First-principles data

With DFT (r2SCAN), we obtain for neutral v_N in YZr₄N₅ (C2/m, no. 12) a change in total cell magnetization due to one vacancy of 0.00 μ_B.

With r2SCAN+rVV10, we obtain for PmAgBi2 (P4/nmm) (remark: 4f moments left out) a magnetic moment per atom of 0.00 Bohr magnetons per atom.

With DFT (r2SCAN), we obtain for ScPdSi (Pnma, no. 62) a density ρ of 6.01 g/cm^3, a decomposition energy (negative if stable) of -24 meV/atom, a cohesive energy per atom of 5.27 eV/atom and a total density of states (TDOS) at EF of 0.49 per eV per atom.

With a model fitted to full electron-phonon transport (PBEsol, on bands fitted to HSE06's, with spin-orbit coupling), we obtain for Mg3ZnSe4 (P-43m) (carriers: holes) a highest direction-averaged hole power factor (PF), modeled by a fit to full matrix elements of 5.7 μW/(cm K²).

With DFT (r2SCAN), we obtain for the (103) surface of Fe4CoAl5 (P4/mmm) an E_surf of 2.36 J/m^2.

Calculations on the Ti₃Mo₃B₄(102) surface (Amm2, no. 38) with DFT (r2SCAN) yield an E_surf of 3.22 J/m^2.

Calculations on Ti2Pd3 (Cmcm) with DFT (r2SCAN) yield a density ρ of 8.94 g/cm^3, a decomposition energy (negative if stable) of -1 meV/atom, a cohesive energy per atom of 4.95 eV/atom and a total density of states (TDOS) at EF of 0.67 per eV per atom.

With r2SCAN+rVV10, we obtain for Cd3In2Te6 (C2) an enthalpy of formation of -0.48 eV/atom.

With DFT (r2SCAN), we obtain for Ti₆NbRh₅ (Immm, no. 71) a volume of 15.0 Å³ per atom.

With r2SCAN+rVV10, we obtain for pyrochlore mercury pyroantimonate an elastic shear modulus of 83 GPa and an E-modulus of 215 GPa.

With DFT (r2SCAN), we obtain for Cu4Al3 (Pm) a B0 of 130 GPa.

With DFT (r2SCAN), we obtain for Tl₂Hf₅N₃ (R3̄m, no. 166) an elastic shear modulus of 96 GPa and an E-modulus of 242 GPa.

Calculations on the (100) surface of Sc5Rh2Al4 (Pbam) with DFT (r2SCAN) yield an electron work function of 3.58 eV.

Calculations on Ra₄CaHf₅O₁₅ (R3̄m, no. 166) with DFT (r2SCAN) yield an enthalpy of formation of -3.54 eV/atom.

Calculations on Ni2Co3O8 (Imm2) with DFT (r2SCAN) (remark: the magnetic order is undecided) yield a magnetic moment per atom of 0.00 Bohr magnetons per atom.

With r2SCAN+D4, we obtain for GaSe₂ (P1̄, no. 2) an elastic shear modulus of 13 GPa and an E-modulus of 33 GPa.

With BEEF-vdW, on RPBE's structures, we obtain for the TiTa₃B₄(111) surface (Pmm2, no. 25) (slab: large) an adsorption energy ΔE_O calculated with the BEEF-vdW functional of -2.23 eV.

Calculations on LaCu₂Si₂ (I4/mmm, no. 139) with DFT (r2SCAN) yield a volume of 17.0 Å³ per atom.

With r2SCAN, against HSE06's band edges, we obtain for interstitial Cl in Sc2O3 (R-3c) an EC − ED of 4.21 eV, an acceptor level position above Ev of 2.20 eV and a min(ET − EV, EC − ET) for the deepest defect level of 2.20 eV.

Calculations on CaPr₂Te₄ (I4̄2d, no. 122) with hybrid DFT (HSE06) (remark: 4f levels left out) yield a computed minimum direct energy gap of 1.74 eV and a computed Eg (with SOC) of 1.44 eV.

With r2SCAN+U+rVV10, we obtain for VMo₂O₆ (P4₂/mnm, no. 136) a magnetic moment per atom of 0.56 Bohr magnetons per atom.

With r2SCAN+U+rVV10, we obtain for AlCrO₃ (P2₁/m, no. 11) a largest atom-resolved magnetic moment of 2.43 μ_B, a μ0M of 0.00 T and an energy of the lowest non-ferromagnetic order relative to the ferromagnetic state of -7 meV per magnetic atom.

With evGW0 from r2SCAN, we obtain for Zn₂PN₃ (Cmc2₁, no. 36) a smallest direct gap from eigenvalue self-consistent GW0 of 5.55 eV.

Calculations on La₂NiBi (Pnma, no. 62) with DFT (r2SCAN) yield a density ρ of 7.74 g/cm^3, a decomposition energy (negative if stable) of 0 meV/atom, a cohesive energy per atom of 4.49 eV/atom and a total density of states (TDOS) at EF of 0.19 per eV per atom.

Calculations on Ba₃CuGa₂ (C2/c, no. 15) with DFT (r2SCAN) yield an enthalpy of formation of -0.32 eV/atom.

With r2SCAN+rVV10, we obtain for the (112) surface of YNiB4 (I4/mmm) (no spin) an E_surf of 2.61 J/m^2.

As measured, BaTa2O6 (orthorhombic) has a band gap of 4.1 eV. As measured, BaTa2O6 (tetragonal, P4/mbm) has a band gap of 3.8 eV. With hybrid DFT (HSE06), we obtain for BaTa2O6 (Pbam) a computed minimum direct energy gap of 5.08 eV and a computed Eg (with SOC) of 4.45 eV.

With DFT (r2SCAN), we obtain for MnRhGe (Ima2, no. 46) an elongation of the Wulff shape of 1, a Wulff shape flatness of 1.12, a Wulff area ratio A_{hkl}/A_total for the dominant form of 42 %, a weighted surface energy of the Wulff shape of 1.517 J/m^2, a formation energy of a 5-nanometer particle of -0.353 eV/atom and a particle sphericity from the Wulff construction of 0.94.

With DFT (r2SCAN), we obtain for the Li₂ZnSiTe₄(100) surface (I4̄2m, no. 121) an E_surf of 0.36 J/m^2.

With derived from HSE06, and from the study of a defect (r2SCAN, against HSE06's band edges), we obtain for interstitial H in Ba2Si3O8 (P21) a formation energy of H⁺ with the Fermi level at the H donor level of 1.99 eV.

With hybrid DFT (HSE06), we obtain for LaSb₃O₉ (Cmcm, no. 63) a computed minimum direct energy gap of 3.56 eV.

With DFT (r2SCAN), we obtain for the NbNi₂Ir(110) surface (Cmcm, no. 63) (treated as non-magnetic) an E_surf of 2.53 J/m^2.